DFT results

1. solid LaF3 (P-3c1), etch reaction LaF3(s) + 3 Hacac(g) → La(acac)3(g) + 3 HF(g): r²SCAN+rVV10 overall reaction energy, normalised to the number of atoms removed 3.93 eV
2. hydroxylated α-Al2O3(0001), with 15.3 bridging OH per nm², reaction O-AlMe2* + O → O-AlMe(CH2)* + OH (hydrogen abstraction by a radical; following O-H* + AlMe3 → O-AlMe2* + CH4; the grafted Al is bonded to one O and one OH of the surface), 1.37 nm² cell: r²SCAN+rVV10 (remark: not checked against measurements; no saddle was found) activation barrier from the start of the path 0.00 eV, overall energy barrier including desorption (largest rise from any state to a later one) 0.52 eV
3. thin melt-quenched Ta cap on face-centered cubic Ir(100), overlayer of 26 atoms/nm², configurational average (n = 2), 118 Å² surface supercell: PBEsol with spin–orbit coupling + Boltzmann transport (remark: the same calculation in r2SCAN missed its lab check; a learned potential made the layer; so thin a layer can crystallize, which makes the result depend on the cell; the samples are probably one ordered structure) complement of the specularity parameter, 1 - p (0 for specular scattering) 0.610, (ρ − ρ_bulk)·d per surface of a thick film 4.69 μΩ cm nm
4. otherwise clean Si(001)-2×1 with one P atom at the nearest like top-layer site not bonded to the site, reaction SiH2Cl* → SiHCl* + H* (decomposition of an adsorbed fragment; the group's H moves to a surface Si atom that is three or more bonds from its site, and its Si atom bonds to a surface Si atom that is two bonds from its site) at the two atoms of one dimer (Si-SiH2Cl and Si-Cl), slab model with a 2.36 nm² lateral cell: r²SCAN+rVV10 (remark: this method missed its lab check on barriers; a bare dimer is flat rather than buckled in some state; a lower path may exist; its electronic state is in doubt) ΔE‡ 0.88 eV, backward reaction barrier 1.60 eV
5. HfH* -> Hf* + H* on Hf/N-terminated HfN (100): harmonic transition-state theory on RPBE//rev-vdW-DF2 (remark: the program warned about an electronic state) lg(k_fwd/s⁻¹) at 200 °C 3.6, lg(k_fwd/s⁻¹) at 300 °C 5.3, lg(k_fwd/s⁻¹) at 400 °C 6.5, log₁₀(k_−1/s⁻¹), reverse step, per site with θ = 1 for each reacting adsorbate, T = 300 °C 10.0
6. atomic N adsorbed on Si0.5Ge0.5(100)-(2×1), with one H on each dimer atom, 0.82/nm² coverage: r²SCAN+rVV10 (remark: one random arrangement of the alloy; at best metastable, as a reacted form is lower in r2SCAN+rVV10; a bond of the surface opens) adsorption-induced deformation energy of the surface 1.29 eV, interaction energy between the distorted adsorbate and distorted surface -5.53 eV, nonlocal dispersion contribution to the adsorption energy -0.07 eV, ΔZPVE upon adsorption 0.10 eV, highest harmonic vibrational frequency of the adsorbate 1059 cm-1
7. initially bare Ru(0001), then modified (added H: 4.0 per nm²), recoil ejection of H from the surface, kick along the outward normal to the H atom, which has 3 H-Ru bonds to the surface and is outermost, 0.76 nm² cell at 0 K, one trajectory after a recoil of 3.101 eV: r²SCAN molecular dynamics normal kinetic energy of the H atom at 2.28 fs 2.55 eV, normal kinetic energy of the H atom at 4.98 fs 1.49 eV, normal kinetic energy of the H atom at 8.82 fs 0.61 eV, normal kinetic energy of the H atom at 13.66 fs 0.30 eV
8. Co (Fm-3m, cubic), migration of the O interstitial, FM, at the highest saddle point for 3D diffusion, O coordinated by 4 Co: RPBE O Bader charge -1.00 e, QTAIM atomic basin volume of O 8.1 Å³, local magnetic moment on O 0.19 μB, total magnetic moment change ΔM with respect to the pristine host -0.2 μB
9. cubic In2O3, F–Ge defect pair (F_i–Ge_In), charge 0, on the In site with 6 O at 2.18 Å, atom: F with 4 In at 2.17 to 2.68 Å and 6 O at 2.43 to 2.71 Å, part of the defect: PBEsol ΔSCF on r²SCAN geometries (remark: such values missed their lab check, which had only other elements) F 1s core-level binding energy shift relative to substitutional F on the O site in charge state +1 -1.55 eV
10. gaseous W(CO)3(N2)⁺, doublet, cation of: tricarbonyl(dinitrogen)tungsten: ωB97X-D3(BJ) net Hirshfeld charge on the W atom 0.54 e, lowest carbonyl ligand Hirshfeld charge q(CO) 0.05 e, most positive carbonyl ligand charge (Hirshfeld) 0.12 e, Hirshfeld charge on the dinitrogen ligand 0.21 e, unpaired spin population on tungsten from Hirshfeld analysis 0.70, minimum Hirshfeld spin population on a single CO ligand 0.06
11. β-N4Si3, Ta-for-Si substitution (Ta_Si), spin state with total moment 0 μB for defect charge -1 and 1 μB for defect charge -2: r²SCAN (remark: the spin is unsure) mass-weighted displacement ΔQ between charge states -1 and -2 1.98 amu^½ Å, largest atom displacement on changing charge state, -1/-2 0.20 angstrom
12. ligand loss from Nb(N(CH3)2)5* to give Nb(N(CH3)2)4* and N(CH3)2* on silicon-terminated NbSi2(10-12): rev-vdW-DF2 (remark: this method missed its lab check; an earlier saddle may be higher) transition-state energy relative to the adsorbed reactant 0.25 eV, transition-state energy referenced to the vapor-phase reactant -0.71 eV
13. clean CoSi2(111) surface with Si-Co-Si trilayer termination, reaction Hf(NMe2)4 → Hf(NMe2)3* + NMe2* (Hf(NMe2)4 = tetrakis(dimethylamido)hafnium), 1.10 nm² of surface per supercell: RPBE//r²SCAN+rVV10 (remark: r2SCAN+rVV10 missed its lab check on barriers; crowded by its periodic images) reaction barrier from the adsorbed state 0.48 eV, energy of the transition state with respect to the separated reactants 0.40 eV
14. the product complex of the gas-phase protolysis Ru(EtCp)2 + HI → Ru(EtCp)I + EtCpH, singlet; EtCpH: 1-ethylcyclopentadiene: ωB97X-D3(BJ) relative entropy at 298 K and 1 bar (vs. separated reactants) -151.6 J/(mol K), net Hirshfeld charge on the first reactant moiety 0.26 e
15. bare Cu(111) surface, reaction CH3S* → CH3* + S* at a full inhibitor layer of methanethiol (bound by MeSH → CH3S* + ½ H2; 6.1 per nm²), 1.48 nm² of surface per supercell: RPBE//r²SCAN+rVV10 (remark: r2SCAN+rVV10 missed its lab check on layers' densities and losses) energy barrier to reaction 1.38 eV
16. unsupported 3-cation-layer Hf0.5Zr0.5O2 (111) slab cleaved from the monoclinic P21/c phase, ordering: alternating Hf/Zr planes, surface substitution: O → 2 F, substitutions per face per cell: 4, cell area: 49 Å²: HSE06 on r²SCAN+rVV10 geometries (remark: not checked against measurements; the k-mesh can miss a band edge) IP (average of both sides) 10.95 eV, electron affinity χ (two-surface average) 5.08 eV, calculated band gap (counting any surface states) 5.87 eV